{"compound": "Ge(100)-2×1 with the dangling bond of every dimer atom saturated by one Cl", "system": "etch step (*Ge)2(*GeCl)GeCl + H2O(g) → (*Ge)2GeCl(OH) + *GeHCl (H2O breaking the Ge-Ge dimer bond), simulation box with 1.28 nm² in-plane area", "method": "r2SCAN+rVV10", "remark": "this method missed its lab check on barriers", "energy barrier from the adsorbed reactants to the transition state [eV]": 1.45, "overall activation energy (maximum energy increase from any state to any subsequent state) [eV]": 1.45}
{"compound": "amorphous SiO2 with 4.1 OH per nm²", "system": "etch step (*O)3SiF + PF5(g) → (*O)2SiF2 + *OPF4 (PF5 breaking the Si-O back bond), at the Si that starts bonded to F at 1.58, O at 1.60, O at 1.61 and O at 1.63 Å, whose 1.60 Å bond breaks, 1.45 nm² cell", "method": "HSE06-D3(BJ)//r2SCAN+rVV10", "remark": "r2SCAN+rVV10 missed its lab check on barriers; one patch of a glass that a learned potential made; one site of one small amorphous model; the reference surface relaxed to a lower form; the surface is metastable, as it has a lower form", "energy barrier from the adsorbed reactants to the transition state [eV]": 1.39, "transition-state energy minus the sum of the isolated reactant energies [eV]": 0.94, "backward barrier [eV]": 0.78, "overall activation energy (maximum energy increase from any state to any subsequent state) [eV]": 1.39}
{"compound": "Si3N4 (amorphous, surface NH2: 4.3 nm⁻², surface NH: 4.3 nm⁻²)", "system": "etch step (*N)2(*NH)SiF + HF(g) + NH3(g) → (*N)(*NH)SiF2 + *NH + NH3(g) (HF breaking the Si-N back bond (to *N), with NH3 as the proton's relay), at the silicon atom that originally has one 1.61 Å Si-F bond and 1.70, 1.78 and 1.82 Å Si-N bonds, losing the 1.78 Å bond, 1.16 nm² per cell", "method": "rev-vdW-DF2//r2SCAN+rVV10", "remark": "r2SCAN+rVV10 missed its lab check on barriers; a higher saddle may lie on the way; its edge-sharing tetrahedra may be unusually reactive; one patch of a glass that a learned potential made; one site of one small amorphous model; other bonds change too; the saddle covers only part of the step; the surface is metastable, as it has a lower form", "E_act (from an intermediate) [eV]": 2.21, "transition-state energy minus the sum of the isolated reactant energies [eV]": -0.23, "backward barrier from a reaction intermediate [eV]": 1.61}
{"compound": "bare monoclinic ZrO2(001)", "system": "etch step CCl4(g) → CCl3 (near the surface, with no covalent bond to it) + Cl (on 2 Zr), where the CCl3 is held as a cation (CCl4 breaking its C-Cl bond), 1.07 nm² cell", "method": "r2SCAN+rVV10", "remark": "not checked against measurements; the saddle may be that of another motion; the surface is metastable, as it has a lower form", "intrinsic activation energy (relative to the adsorbed reactant) [eV]": 0.65, "relative energy of the transition state, with the separated reactants as zero [eV]": 0.01, "barrier height for the reverse reaction [eV]": 0.10, "overall energy barrier (largest energy rise from any state to any later state) [eV]": 0.65}